We ran GGA-PBEsol on PbMgNa2Se4 in I-4 (at 1 GPa) (remark: doubtful: it relaxed to a cell whose proportions differ from the given one's by over 8%) and found that its lowest optical phonon at the zone centre (negative if imaginary) is 48.25 cm⁻¹. When Zn3Pd2Ti in P4mm is calculated with GGA-PBEsol, the lowest optical phonon at the zone centre (negative if imaginary) is 91.93 cm⁻¹. We ran GGA-PBEsol on Li2GaBTe4 in I-4 and found that its lowest optical phonon at the zone centre (negative if imaginary) is 46.98 cm⁻¹, its mean electronic relative permittivity is 7.853, its long-wavelength refractive index (mean over directions) is 2.802 and its birefringence (extraordinary less ordinary index) is 0.093. We ran GGA-PBEsol on InVSe2 in P-6m2 (+0.75% shear strain between [0001] and [1-100]) and found that its lowest optical phonon at the zone centre (negative if imaginary) is 18.56 cm⁻¹. We ran EAM (force field) on Ni2Al in Cmc21 (at 10 GPa) and found that its lowest optical phonon at the zone centre (negative if imaginary) is 58.67 cm⁻¹. We ran GGA-PBEsol on Al2CuCo3 in P4mm (-1.5% biaxial strain in the (001) plane) and found that its lowest optical phonon at the zone centre (negative if imaginary) is 138.6 cm⁻¹. We ran HSE06 on Mg4KP3 in R-3m and found that its lowest optical phonon at the zone centre (negative if imaginary) is 93.08 cm⁻¹. We ran HSE06 on TiV2Ga3 in Cmmm (+1.2% uniaxial strain along [010]) and found that its lowest optical phonon at the zone centre (negative if imaginary) is 178.6 cm⁻¹. When ZnAu2Ti in P4/mmm is calculated with MACE-MPA-0 (machine-learned potential), the lowest optical phonon at the zone centre (negative if imaginary) is 62.14 cm⁻¹. We ran HSE06 on Zr2RuSi2 in Immm and found that its lowest optical phonon at the zone centre (negative if imaginary) is 151.0 cm⁻¹. We ran PET-OMat-S (machine-learned potential) on NbRuCN in Amm2 and found that its lowest optical phonon at the zone centre (negative if imaginary) is -87.07 cm⁻¹. We ran HSE06 on TiMoCN in R3m (at 7.5 GPa) and found that its lowest optical phonon at the zone centre (negative if imaginary) is 181.3 cm⁻¹. When La3MgO in Pm-3m is calculated with SevenNet-l3i5 (machine-learned potential), the lowest optical phonon at the zone centre (negative if imaginary) is 51.13 cm⁻¹. When CdI2-type SiS2 (+1.5% uniaxial strain along [11-20]) is calculated with PBEsol+D3, the lowest optical phonon at the zone centre (negative if imaginary) is 234.1 cm⁻¹. When Sc2GaP in Cmcm is calculated with r²SCAN, the lowest optical phonon at the zone centre (negative if imaginary) is 82.34 cm⁻¹. We ran SevenNet-0 (machine-learned potential) on Pb2CaSrO6 in Pmc21 and found that its lowest optical phonon at the zone centre (negative if imaginary) is 48.18 cm⁻¹.